[r2SCAN] CMoNZr (P3m1, trigonal): density of electronic states g(E) within roughly 0.2 eV on either side of the Fermi level = 0.672 states/eV per atom, average band velocity magnitude at EF = 3.363 10⁵ m/s
[LDA] indium mercury sulfide (InHgS) (P4/mmm, tetragonal): volume = 25.9 Å3/atom